DFT results

formula & case & functional & remark & result \\
\hline
P-4m2 phase of Si$_3$Ge with vanadium substituted for 6.25% of its germanium atoms (7.5×10²⁰ dopants per cm³) & ordered alloy, periodic array of neutral dopants, at the undoped r2SCAN lattice, no spin-orbit coupling & TASK on r2SCAN geometries & not checked against measurements; one dopant per cell can't show mixed charge states & number of free charge carriers in the host bands per impurity atom 0.00 \\
polar orthorhombic (Pca21) ZrO2 with Ga on 6.25% of the cation sites and compensating vacancies on 1.56% of the O sites & (111) film at -1% biaxial strain, one quasi-random Zr30Ga2O63 cell, uniform polarization reversal with oxygen crossing the cation planes, through Pbcm & r2SCAN+rVV10 & the polar phase is strongly distorted & volume per cation site at the transition state 32.79 Å³; calculated band gap E$_g$ (at the transition state) 3.81 eV \\
indium gallium oxide (amorphous, 2 In per 1 Ga) & O atom (neighbours Ga at 1.90 Å (which has 5 O), Ga at 2.01 Å (5 O), In at 2.10 Å (6 O), In at 2.33 Å (6 O)), defect-free, quenched sample 8 & r2SCAN ΔSCF & not checked against measurements; a learned potential made the glass & oxygen 1s core-level binding energy minus its mean value in the film without defects 0.40 eV \\
amorphous In-Zn oxide (In:Zn = 1:5) & Zn atom (neighbours O at 1.92, 1.94 and 2.14 Å; H at 1.62 Å; nearest metal Zn at 2.66 Å; 1.62 Å from the defect) at interstitial H (charge -1; as H on metal; nearest metals Zn at 1.6 Å, Zn at 1.9 Å, Zn at 2.1 Å, Zn at 3.0 Å and Zn at 3.1 Å) & r2SCAN ΔSCF & not checked against measurements; a learned potential made the glass; usually not the lowest form at this charge; without the cell's charged background, about 0.2 eV higher per unit of positive charge & zinc 2p core-level binding energy minus its mean value in the film without defects 0.21 eV \\
a-Al$_2$O$_3$ on a-InGaZn$_4$O$_7$ & O atom (bonded to 1 Ga at 1.82 Å, 1 Zn at 1.87 Å and 1 In at 2.11 Å; 3.9 Å from the defect's centre; 4.3 Å into the amorphous InGaZn4O7 from the interface) at C on O's site with added H (charge -1; 1.6 Å into the amorphous InGaZn4O7 from the interface) in a stack & PBEsol ΔSCF on HSE06 geometries & atoms' shifts narrowly missed their lab check; one small model of the interface & O 1s CLS vs. the same atom with the defect absent -0.23 eV; initial-state component of the O 1s CLS vs. the same atom in the defect-free cell -0.23 eV; final-state component of the O 1s CLS vs. the same atom in the defect-free cell 0.00 eV \\
polar orthorhombic (Pca21) Hf0.5Zr0.5O2 with La on 6.25% of the cation sites, Gd on 6.25% of the cation sites and compensating vacancies on 3.12% of the O sites & stress-free, one quasi-random Hf14Zr14La2Gd2O62 cell, uniform polarization reversal with oxygen crossing the cation planes, through Pbcm & r²SCAN & the same calculation in r2SCAN+rVV10 missed its lab check; real films switch at far lower fields & forward intrinsic coercive field (maximum-slope estimate from the switching path) 18.7 MV/cm; backward intrinsic coercive field (maximum-slope estimate from the switching path) 32.0 MV/cm \\
aqueous conversion of [SnCl2(H2O)] (trigonal pyramidal, singlet) to [SnCl2(H2O)2] (seesaw, singlet) & balanced by liquid water & LC-ωPBE-D3(BJ)/SMD//B3LYP-D4 with no outer waters & not checked against measurements & standard free energy change ΔG° at 25 °C 5.4 kJ/mol \\
bare Mo(110) & band of the symmetric Mo-O stretch of O bonded to C and two Mo (mixed with the Mo-C stretch of C bonded to Co, three Mo and O; one mode per cell) at the reacting site after the step CoCp(CO)2 → Co(C5H5)(CO)* + CO*, 1.1 nm² cell & rev-vdW-DF2 & the product may have lower forms & mean bond length ⟨r⟩ of the stretching bonds 2.190 Å \\